Computed values

The ligand transfer O* + TiF4 → O-TiF3* + F*, which hands F to a top Ga atom (originally bonded to 3 O) on β-Ga2O3 (010), clean surface (A = 1.37 nm² per surface cell) was studied in r²SCAN+rVV10 (remark: the saddle may be that of another motion; the surface is metastable, as it has a lower form), where its F-Ga distance at the transition state (a bond that the reaction forms) equals 1.79 Å, its Ti-O distance at the transition state (a bond that the reaction forms) equals 1.84 Å, its Ti-F distance at the transition state (a bond that the reaction breaks) equals 2.59 Å and its lower bound on the transition state's imaginary frequency equals 73 cm-1.